reaction Ti(N(CH3)2)2Cl2* + H* → Ti(N(CH3)2)Cl2* + HN(CH3)2* on Al-terminated γ-TiAl(110) / rev-vdW-DF2 (remark: this method puts whole depositions too far uphill) / ΔE_r (each adsorbed species calculated separately): 0.42 eV